DFT results

PBEsol on HSE06 geometries gives Si on La's site next to interstitial O in hexagonal La2O3 (space group P-3m1) (charge 0, spin 1/2, about C1 symmetry, nucleus: La with 7 O at 2.35 to 2.74 Å, 2.64 Å from the atom with the most spin, mean of 2 alike) (remark: this charge is never the stable one; the isotropic part lacks core polarization) an isotropic ¹³⁹La hyperfine coupling a of -9.99 MHz and an axial ¹³⁹La hyperfine coupling b (A∥ = a + 2b) of -1.11 MHz.